[r²SCAN+rVV10] bare Mo(110), surface Mo atom (bonded to 10 Mo, and to S of the adsorbate; level with the adsorbate-free surface's top heavy atom) beside intact adsorbed thiophene, coverage 0.89 per nm² (remark: at best metastable, as a reacted form is lower): smallest bond length d(Mo–Mo) = 2.68 angstrom, largest bonded Mo–Mo distance = 3.21 angstrom, Mo–S(ads) bond length = 2.46 angstrom